First-principles data

DFT-PBEsol gives CdMgZn2Se2S2 in P3m1 ((2+2) SL) a density of 4.411 g/cm³, a mean distance to the nearest neighbour of 2.414 Å, a lattice constant a of 4.012 Å, a lattice constant c of 13.22 Å, a mean distance from S to its 4 nearest neighbours of 2.437 Å and a mean distance from Se to its 4 nearest neighbours of 2.495 Å.
DFT-PBE predicts that CsKSn2I6 in P4/mmm (2 + 2 superlattice) has a formation energy of -1.0 eV/atom.